Within optB88-vdW, the Cl_S defect (site 5 of 8) in TaNb2WS8 (space group R3m, No. 160) (substituted fraction x = 1/24) is found to have a density of states within about 0.4 eV of the Fermi energy of 0.511 states/eV per atom. Within r2SCAN+rVV10, the Fe_Mo defect in ZrWMo2S8 (space group P-6m2, No. 187) (substituted fraction x = 1/6) is found to have a density of states within about 0.4 eV of the Fermi energy of 0.228 states/eV per atom, a spin polarization around the Fermi energy of 36.53 %, a total magnetization of the cell of 1.962 μ_B and a highest spin moment of any atom of 1.746 μ_B. The Sr_Eu defect in EuPtGe (space group P2_13, No. 198) (substituted fraction x = 1/8) was studied in PBEsol, where its density of states within about 0.4 eV of the Fermi energy equals 2.368 states/eV per atom, its spin polarization around the Fermi energy equals 88.32 %, its total magnetization of the cell equals 48.31 μ_B and its highest spin moment of any atom equals 6.775 μ_B. Within r²SCAN, the Ge_Al defect (next to 4 Rh and 4 Ru) in Ru2Rh3CoAl6 (space group Fmmm, No. 69) (substituted fraction x = 1/12) (remark: doubtful: the average over energy may be far from the value at the Fermi level itself, and can even change the other way) is found to have a density of states within about 0.4 eV of the Fermi energy of 0.233 states/eV per atom. The neutral Vac_Pt defect (6-fold site) in CaCu5-type SrPt5 (periodic cell with 36 atoms) was studied in rMS-RPBEl, where its density of states within about 0.4 eV of the Fermi energy equals 0.704 states/eV per atom. Sr2Au6AgZn (space group C2/m) was studied in r2SCAN+D3(BJ), where its density of states within about 0.4 eV of the Fermi energy equals 0.342 states/eV per atom. The neutral Nb_Co defect (site 6 of 6) in Nb3MoCo8 (space group Cm, No. 8) (periodic cell with 36 atoms) was studied in HSE06, where its density of states within about 0.4 eV of the Fermi energy equals 0.802 states/eV per atom. Cl substituting for S (site 1 of 2) in Sc4SeS3 (space group Cmmm) (1 in 12) was studied in r2SCAN+SOC, where its density of states within about 0.4 eV of the Fermi energy equals 0.505 states/eV per atom. Ta8Nb4Si4C15P (space group P3m1, No. 156) was studied in r2SCAN+SOC, where its density of states within about 0.4 eV of the Fermi energy equals 0.364 states/eV per atom. Within LDA, ordered ScSn2.5Ge0.5 (space group Amm2, No. 38) is found to have a density of states within about 0.4 eV of the Fermi energy of 0.462 states/eV per atom. Within PBEsol, Ni7Ag2 (space group P-31m, No. 162) is found to have a density of states within about 0.4 eV of the Fermi energy of 1.444 states/eV per atom, a spin polarization around the Fermi energy of -62.97 % and a highest spin moment of any atom of 0.633 μ_B. PtNi2Ag3O6 (space group C2/m, No. 12) was studied in PBEsol, where its density of states within about 0.4 eV of the Fermi energy equals 0.337 states/eV per atom, its spin polarization around the Fermi energy equals 79.77 % and its highest spin moment of any atom equals 1.122 μ_B.